Simulation summary

* NbAl3 (space group I4/mmm), Bi migration by the vacancy mechanism, on Al's site, paired with a vacancy of Al: RPBE on r²SCAN geometries (remark: not checked against measurements; activation energies built on it missed their lab check) in-plane migration barrier, (001) plane 1.06 eV, upper bound on the barrier to 3D long-range migration, E_m 1.92 eV, highest saddle-point energy for solute jumps, relative to the most stable solute–vacancy pair 0.64 eV
* pristine (-111) facet of m-ZrO2, F atom (in C5HF6O2; bonded to C; one of 6 alike) of reacted hexafluoroacetylacetone (enol) (split into C5HF6O2 (on Zr) and H (on O)), adsorbed at a surface density of 0.75 × 10¹⁴ per cm²: PBEsol ΔSCF on r²SCAN+rVV10 geometries (remark: not checked against measurements; other products may be lower) F 1s binding energy shift with respect to F bonded to C in Hhfac vapor, average of 6 like atoms -1.28 eV
* amorphous oxide with a metal composition of In:Ga:Zn = 1:3:2, O atom (bonded to 1 In, 1 Ga and 2 Zn; 2.33 Å from the defect) at interstitial H (charge -1; as H on metal; nearest metals In at 1.9 Å, Ga at 1.9 Å, Zn at 2.0 Å, Ga at 3.1 Å and Ga at 3.3 Å): LAK on r²SCAN geometries (remark: such values missed their lab check; a learned potential made the glass; usually not the lowest form at this charge) ¹⁷O quadrupole coupling constant (C_Q) -1.24 MHz
* monoclinic hafnium oxide, Ca-Ti pair (Ca_{Hf}–Ti_{Hf}), charge -1, spin 1/2, about C1 symmetry, nucleus: O with 3 Hf at 2.15 to 2.18 Å and 1 O at 2.16 Å, with the most spin: DD-PBE0 on HSE06 geometries (remark: this charge is never the stable one) ¹⁷O Fermi contact term -67.3 MHz, anisotropic ¹⁷O hyperfine coupling constant b (A∥ = a + 2b) -91.2 MHz, ¹⁷O quadrupole coupling constant -8.65 MHz, net spin within the atom's Voronoi cell 0.563 electrons
* lone Zr adatom at a B-type step edge on the Zr(0001) surface: transition-state theory on r²SCAN+rVV10 with PBEsol's prefactor (remark: this method missed its lab check on barriers; the slab's magnetism may be an artefact) interlayer mass-transport rate per path, hopping mechanism, downward, at 25 °C 1.8e-12 s⁻¹, interlayer mass-transport rate per path, hopping mechanism, downward, at 100 °C 1.1e-07 s⁻¹, interlayer mass-transport rate per path, hopping mechanism, downward, at 250 °C 0.034 s⁻¹, interlayer mass-transport rate per path, hopping mechanism, downward, at 400 °C 37 s⁻¹
* cubic indium oxide, Zr-vacancy pair (Zr_{In}–V_{In}), charge -1, spin 1/2, on the In site with 6 O at a mean 2.18 Å and the In site with 6 O at a mean 2.19 Å, about C1 symmetry, nucleus: Zr with 6 O at 1.97 to 2.26 Å, part of the defect, 5.37 Å from the atom with the most spin: r²SCAN on HSE06 geometries (remark: this charge is never the stable one; the isotropic part lacks core polarization; in a test radical the isotropic part was over 25% off the all-electron value) axial hyperfine parameter b of ⁹¹Zr (defined by A∥ = a + 2b) -0.04 MHz
* interstitial O near the interface of monoclinic HfO2(001) on amorphous SiO2, 5.4 Å into the amorphous SiO2 from interface 2, bonded to 2 Si at charge 0, bonded to 2 Si at charge -2: HSE06 (remark: one site in one model; the defect moves or rebonds away from this site; this method missed its lab check) isotropic 17O hyperfine parameter at the most spin-polarized atom in charge state -1 -56.6 MHz
* bare Ir(111) surface, ordered monolayer of the carboxylic acid C3H6O2 (R-COOH → RCOO* + ½ H2, R = ethyl), coverage 4.49 molecules nm⁻², 2 per surface cell: BEEF-vdW on rev-vdW-DF2 geometries (remark: this kind of calculation missed its lab check; such changes were mostly too negative) work function shift relative to the uncoated surface -1.98 eV
* ZnO (zinc oxide), Pt on the Zn site (Pt_{Zn}), charge -1, spin 1/2, about Cs symmetry, nucleus: O with 3 Zn at 1.95 Å and 1 Pt at 2.29 Å, 2.29 Å from the atom with the most spin: HSE06 ¹⁷O Fermi contact term -108 MHz, anisotropic ¹⁷O hyperfine coupling constant b (A∥ = a + 2b) -21.7 MHz, ¹⁷O quadrupole coupling constant -2.13 MHz, nuclear quadrupole coupling asymmetry η 0.45, net spin within the atom's Voronoi cell 0.135 electrons, s contribution to the site's PAW-sphere spin magnetisation 0.013 electrons
* amorphous gallium-zinc oxide (5:1 Ga:Zn), metal with the most spin at an O vacancy holding one H (charge 0; with one electron trapped on metals): HSE06 on r²SCAN geometries (remark: not checked against measurements; a learned potential made the glass; this method's Ga and In couplings were 30 to 70% too small in two measured radicals; the isotropic part lacks core polarization; such forms are almost never the stable ones; some sites may ionize in a larger cell; some sites aren't minima in HSE06) average Fermi contact coupling A_iso of ⁶⁹Ga over the 32 sites where that is Ga 2376 MHz, minimum isotropic ⁶⁹Ga HFC over 32 sites where that is Ga 972 MHz, maximum Fermi contact coupling A_iso of ⁶⁹Ga over the 32 sites where that is Ga 4889 MHz, 1σ dispersion of A_iso(⁶⁹Ga) among 32 sites where that is Ga 1145 MHz, isotropic ⁶⁹Ga hyperfine coupling (mean over the 22 sites where it's bonded to 3 O) 2409 MHz, isotropic ⁶⁹Ga hyperfine coupling (mean over the 6 sites where it's bonded to 3 O and 1 H) 2181 MHz
* 4H-SiC (space group P63mc), P on Si's site next to interstitial C, in its lowest form at each charge: HSE06 (remark: not checked against measurements) Fermi level above E_V at which the stable charge state changes between 0 and -1, for a hydrostatic volume change of -1.5% 2.025 eV, Fermi level above E_V at which the stable charge state changes between 0 and -1, for a hydrostatic volume change of +1.5% 2.003 eV, Fermi level above E_V at which the stable charge state changes between 0 and -1, with -2% biaxial strain in the (001) plane 1.934 eV, Fermi level above E_V at which the stable charge state changes between 0 and -1, with +2% biaxial strain in the (001) plane 1.892 eV, thermodynamic transition level (0/-1) relative to the valence band maximum, uniaxial stress along [100] giving -1% strain, energetically preferred orientation 1.919 eV, thermodynamic transition level (0/-1) relative to the valence band maximum, uniaxial stress along [100] giving +1% strain, energetically preferred orientation 1.961 eV
* bare β-Si3N4(0001), surface Si atom (bonded to 3 N and H; 0.4 Å below the adsorbate-free surface's top heavy atom) beside intact adsorbed Sn(NMe2)4, coverage 0.67 per nm²: r²SCAN on r²SCAN+rVV10 geometries (remark: the surface is metastable, as it has a lower form) ground-state q_Bader(Si) 2.92 e, final-state partial charge on Si from Bader analysis, including the charge of the core hole 2.60 e
* amorphous SiO2 on amorphous InGaZnO4 (model 2), O atom (bonded to 2 Si at 1.64 to 1.65 Å with an angle of 113°; 3.2 Å from the defect's centre; 5.2 Å into the amorphous SiO2 from the interface) at an O vacancy with added H (charge +1; 5.7 Å into the amorphous SiO2 from the interface) in a stack: HSE06 ΔSCF (remark: atoms' shifts narrowly missed their lab check; one small model of the interface; includes this model's interface dipole) O 1s core-level shift with respect to the mean binding energy in the interior of a-InGaZnO4 without the defect 2.58 eV
* diffusion of the interstitial N along the coincidence interface of Si-terminated NiSi2(111) with N-terminated TiN(111), periodic interface cell with 7:12 surface cells, 10.9° between the lattices, TiN strain -2.8% × -2.8%: PBEsol (remark: the same calculation in r2SCAN missed its lab check; an idealized interface) E_seg relative to the same defect in bulk NiSi2 (negative = bound) -1.92 eV
* elementary step SiH3Cl* → SiH3* + Cl* on the Cp-precovered (4.0 per nm²) Si-terminated CoSi2(111) surface, supercell area of 1.49 nm²: optB88-vdW//rev-vdW-DF2 (remark: the same calculation in rev-vdW-DF2 missed its lab check on clean surfaces' barriers; the layer has a lower arrangement that the search missed; a structure isn't fully relaxed; a lower path, on which other bonds change too, may exist; the barrier may be too low, as DFT didn't follow the whole path) E_a from the adsorbed reactant 1.71 eV, saddle-point energy with respect to the gaseous reactant 1.22 eV
* GaN(10-10):OH,H (one OH per top Ga, one H per top N) with 4.1 OH nm⁻² → Br, removal of one surface atom as GaBr3(g), 0.99 nm² supercell: rev-vdW-DF2//r²SCAN+rVV10 (remark: not checked against measurements; an upper bound) E_rem, lowest value among the sites found, any ligands sourced from the surface 5.95 eV
* Ni2Si (dinickel silicide) (space group Pnma, No. 62), vanadium diffusion via vacancies, Ni sublattice, paired with V_Ni, lattice parameters b < a < c: PBEsol on r²SCAN geometries (remark: not checked against measurements; activation energies built on it missed their lab check) diffusion barrier along [010] 1.60 eV, upper bound on the barrier to 3D long-range migration, E_m 1.91 eV, highest saddle-point energy for solute jumps, relative to the most stable solute–vacancy pair 1.32 eV
* AlN(10-10), with one NH2 on each top Al and one H on each top N, etch step *NH + HCl(g) → Cl (held as an anion, near the surface but with no covalent bond to it) + *NH-H (HCl splitting its H-Cl bond), 0.93 nm² cell: HSE06-D3(BJ)//r²SCAN+rVV10 (remark: not checked against measurements; other bonds change too) ΔE (separated reactants → product) -1.58 eV
* one Zn adatom on free-standing monolayer 1T-PtSe2 with one Pt vacancy, deposited from above, final relaxed position, 47 atoms in the periodic sheet: HSE06+rVV10 on r²SCAN+rVV10 geometries highest occupied level relative to vacuum on the atom side -5.28 eV, energy of the lowest unoccupied state referenced to the atom-side vacuum level -4.35 eV
* distorted cubic TaN(100) without adsorbates, surface Ta atom (bonded to 5 N, and to I of the adsorbate; 0.6 Å below the adsorbate-free surface's top heavy atom; one of 2 alike) beside intact adsorbed SiH2I2, adsorbed at a surface density of 0.65 × 10¹⁴ per cm²: PBEsol ΔSCF on r²SCAN+rVV10 geometries (remark: its lab check passed, but had no case like this; the thin slab distorts; the surface is metastable, as it has a lower form; the slab is probably too thin, so it may be 0.4 eV off; its calibration, in a metal, may not carry over; at best metastable, as a reacted form is lower) BE(Ta 4f7/2) relative to the Fermi edge with single-line experimental calibration 23.71 eV
* amorphous In-Ga oxide (In:Ga = 1:1), O atom (neighbours Ga at 1.90 Å (which has 4 O), Ga at 1.96 Å (4 O), In at 2.13 Å (5 O)), defect-free, quenched sample 8: r²SCAN (remark: not checked against measurements; a learned potential made the glass) O 1s BE shift (initial state only) vs. mean O BE of the defect-free film 0.28 eV
* exchange reaction RuF5(g) + GeH4(g) → RuHF4(g) + GeH3F(g): transition-state theory with Eckart tunneling on r²SCAN-D4//ωB97X-D3(BJ) (remark: not checked against measurements; overstated, as the saddle lies below the reactants) log10 of the high-pressure-limit rate constant (cm³ molecule⁻¹ s⁻¹) at 100 °C -9.5, log10 of the high-pressure-limit rate constant (cm³ molecule⁻¹ s⁻¹) at 200 °C -9.6, log10 of the high-pressure-limit rate constant (cm³ molecule⁻¹ s⁻¹) at 300 °C -9.9, log10 of the high-pressure-limit rate constant (cm³ molecule⁻¹ s⁻¹) at 400 °C -10.3
* H interstitial close to the Ge(111)/GeO2 interface, depth of 1.2 Å in amorphous GeO2 from interface 1, 1 O neighbor(s) in charge state +1, 1 O neighbor(s) in charge state -1: HISS (remark: one site in one model; the H stays a proton, with its electrons on the stack's own atoms; the same calculation in HSE06 missed its lab check) effective electron correlation energy, U_eff, of the defect in charge state 0 -0.09 eV
* Sb2Te3 (antimony telluride), Te primary knock-on atom (PKA), tetradymite structure, recoil atom with 6 Sb bonds, 140-atom supercell at 0 K, r2SCAN+rVV10 equilibrium lattice, kicked along [0.07 -1 0.93 0.13], 47° off the nearest bond, line of flight 1.9 Å from the Te atom 4.0 Å ahead: r²SCAN molecular dynamics (remark: not checked against measurements; from the kinematics of one head-on collision with a free atom) threshold Xe ion energy for any lasting displacement damage 12.5 eV, knock-on threshold E_th (incident electron energy, any stable defect) 491 keV
* O adatom on Rh(100): transition-state theory on RPBE with r²SCAN+rVV10's prefactor (remark: the same calculation in r2SCAN+rVV10 missed its lab check on barriers; only a scale, as the barrier is under 3 kT) hopping rate per path in the easiest direction at 25 °C 8.3e+10 s⁻¹, hopping rate per path in the easiest direction at 100 °C 1.6e+11 s⁻¹, hopping rate per path in the easiest direction at 250 °C 3.5e+11 s⁻¹, hopping rate per path in the easiest direction at 400 °C 5.2e+11 s⁻¹
* amorphous SiO2 with a surface OH density of 4.1 nm⁻², band of the antisymmetric C-H stretch of CH3 bonded to Si (4 modes per cell) at the reacting site after the step O-H* + SiMe3(NEt2) → O-SiMe2(NEt2)* + CH4, 1.5 nm² surface cell: PBEsol (remark: such values missed their lab check in r2SCAN+rVV10; one small patch, and a learned potential made the glass; the product may have lower forms) harmonic freq. (intensity-weighted avg.) 3043 cm⁻¹
* gaseous AsH2Me, name: methylarsine: G0W0@ωB97X-D3(BJ)//ωB97X-D3(BJ) (remark: not checked against measurements) electron binding energy of occupied level 6, numbered downward from the highest with degenerate levels taken together 23.1 eV
* clean Ru(0001) surface, surface Ru atom (bonded to 9 Ru, and to Cl and Hf of the adsorbate; level with the adsorbate-free surface's top heavy atom) beside intact adsorbed HfCp2Cl2, adsorbed at a surface density of 0.99 × 10¹⁴ per cm²: PBEsol ΔSCF on r²SCAN+rVV10 geometries (remark: its lab check passed, but had no case like this; partly dissociated, with a bond stretched by over 18%) BE(Ru 3d5/2) relative to the Fermi edge with single-line experimental calibration 279.82 eV, Ru 3d5/2 binding energy shift relative to the substrate peak -0.17 eV
* the reaction Al(acac)(CH3)2* → Al(CH3)2* + acac* on Pt(111), acac: acetylacetonate: optB88-vdW//rev-vdW-DF2 (remark: the same calculation in rev-vdW-DF2 missed its lab check; a reactant or product has no intact minimum; further bonds break past the saddle) saddle-point energy with respect to the gaseous reactant -1.04 eV
* Ti(0001) with 3.4 I per nm² on its terrace, etch step *TiI3 + *I → TiI4(g) (the Ti is an adatom, and takes I from the terrace), 1.19 nm² cell: r²SCAN+rVV10 (remark: not checked against measurements; other bonds change too; r2SCAN+rVV10's magnetism here may be an artefact; the reference surface isn't in its lowest form) product desorption energy 6.13 eV
* intermediate in the aqueous cleavage of the Si-C bond of Si(OSiH3)(OH)2-CH3 (a cluster model of a low-k organosilicate) by F⁻ with NH4⁺, 3 further explicit waters, etchant at 1 mol/L, its parts already together, associative path; at this point: adduct: B3LYP-D4/C-PCM length of the Si–C bond to the leaving group 1.875 Å, Si–F bond distance (new bond) 1.776 Å, entering group–reaction centre–leaving group bond angle 93 °
* amorphous gallium-zinc oxide (1:5 Ga:Zn), O atom (bonded to 4 Zn; 3.74 Å from the defect) (the higher in shift of 2 such) at an O vacancy (charge 0; the missing O was bonded to 4 Zn; nearest metals Zn at 1.5 Å, Zn at 1.5 Å, Zn at 1.9 Å, Zn at 2.4 Å and Zn at 3.4 Å): r²SCAN (remark: not checked against measurements; a learned potential made the glass; with the core hole its sign may differ) O 1s BE shift (initial state only) vs. mean O BE of the defect-free film 0.14 eV, initial-state O 1s core-level shift (CLS) from the same atom's binding energy in the pristine structure -0.12 eV